Cd2HgS3 (space group P1), Cu substituting for Cd (site 2 of 3), 1 in 12 | r2SCAN (remark: doubtful: the moment doesn't fit the electron count, so bands are partly filled on this k-mesh) | net spin magnetic moment per cell 0.833 μB | maximum site-projected spin moment 0.292 μB
V2TiMoO8(0 1 0) slab (space group Immm), film 9.8 angstroms in thickness | PBEsol | density of states within about 0.2 eV of the Fermi energy 0.424 states/eV per atom | spin polarization around the Fermi energy 35.09 % | maximum site-projected spin moment 1.362 μB